DFT results

Crystal	Case	Functional	Remark	C_Q (e²qQ/h) of ⁶⁷Zn [MHz]	η (EFG)
amorphous InGaZnO_x (In/Ga/Zn molar ratio 3/1/2)	Zn atom (bonded to 4 O; 3.24 Å from the defect) at interstitial H (charge +1; as a hydroxyl; nearest metals Zn at 2.3 Å, Zn at 2.5 Å, Zn at 2.5 Å, In at 2.6 Å and In at 2.7 Å)	r2SCAN	such values missed their lab check; a learned potential made the glass	-15.0	0.71
low-density a-InGaZnO₄ model with ρ = 4.75 g·cm⁻³	Zn atom (bonded to 4 O; 3.91 Å from the defect) at interstitial H (charge -1; as H on metal; nearest metals In at 1.8 Å, Ga at 2.7 Å, Zn at 2.8 Å, Ga at 3.1 Å and In at 3.3 Å)	r2SCAN	such values missed their lab check; a learned potential made the glass; usually not the lowest form at this charge	-28.6	0.73